Simulation summary

T′-lanthanum copper oxide (+1% (001) biaxial strain) was studied in GGA-PBEsol, where its density of states N(E) averaged over approximately EF ± 0.2 eV equals 0.150 states/eV per atom, its strain energy equals 2.833 meV atom⁻¹ and its average in-plane stress (σxx + σyy)/2 (tensile > 0) equals 3.196 GPa. cubic SnPtRhMn (F-43m) was studied in PET-OMat-S (machine-learned potential), where its lowest ω_opt(Γ) (< 0 if imaginary) equals 80.96 cm-1. Within AK13, cubic GaVO₄ (gallium orthovanadate) (Fd-3m) is found to have a mean electronic dielectric constant ε∞ of 4.204, a zero-frequency electronic refractive index (directional average) of 2.050 and a birefringence (ne − no) of 0.000. Within r2SCAN meta-GGA, CsMg2Cd2P3 (R-3m) is found to have a volume per atom of 26 A^3/atom.